Compound, Symmetry, Functional, Density [g/cm³], Mean distance to the nearest neighbour [Å], Lattice constant a [Å], Lattice constant c [Å], Mean distance from the Zr site to its 12 nearest neighbours [Å]
Pt6CrZr, "P4/mmm, tetragonal", PBEsol, 17.91, 2.759, 3.936, 7.863, 2.803